DFT results

* tetragonal Ta4Pt [I4/m, no. 87]: GGA-PBEsol density of states within about 0.4 eV of the Fermi energy 0.747 states/eV per atom
* rhombohedral BaV3O8 [R-3, no. 148]: r2SCAN meta-GGA density of states within about 0.4 eV of the Fermi energy 0.090 states/eV per atom, degree of spin polarisation around E_F 99.06 %, largest atomic spin magnetic moment 0.816 μB
* Ti2InN MAX phase, point defect Mg_In, 1/8 substitution: r2SCAN meta-GGA density of states within about 0.4 eV of the Fermi energy 0.500 states/eV per atom
* trigonal YCu3P2 [P-3m1, no. 164]: optB88-vdW density of states within about 0.4 eV of the Fermi energy 0.106 states/eV per atom
* trigonal Li2CuAs [P-3m1, no. 164]: r2SCAN meta-GGA density of states within about 0.4 eV of the Fermi energy 0.067 states/eV per atom
* orthorhombic In2Al [Fddd, no. 70]: r2SCAN meta-GGA density of states within about 0.4 eV of the Fermi energy 0.423 states/eV per atom
* tetragonal VMoPt14 [P4/mmm, no. 123], neutral point defect Vac_Pt (site 4 of 5), cell size N_atoms = 32: r2SCAN+rVV10 density of states within about 0.4 eV of the Fermi energy 0.952 states/eV per atom, degree of spin polarisation around E_F 12.23 %, total spin moment per cell 1.87 μB, largest atomic spin magnetic moment 1.373 μB
* monoclinic Y6GaTe5 [C2/m, no. 12]: HSE06 hybrid DFT density of states within about 0.4 eV of the Fermi energy 0.378 states/eV per atom
* face-centered cubic elemental rhodium: r2SCAN+rVV10 density of states within about 0.4 eV of the Fermi energy 1.335 states/eV per atom
* monoclinic Pt7Cu5 [C2, no. 5], point defect Ga_Pt (site 3 of 5), 1/21 substitution: GGA-PBEsol density of states within about 0.4 eV of the Fermi energy 0.833 states/eV per atom
* hexagonal Ti5Co3 [P6_3/mcm, no. 193], neutral point defect O_i, cell size N_atoms = 32: SOGGA density of states within about 0.4 eV of the Fermi energy 1.141 states/eV per atom
* tetragonal RhPt3 [P4/mmm, no. 123], point defect Cu_Pt (site 1 of 2), 1-in-24 doping, with +2.4% equibiaxial strain parallel to (001): HSE06 hybrid DFT density of states within about 0.4 eV of the Fermi energy 1.087 states/eV per atom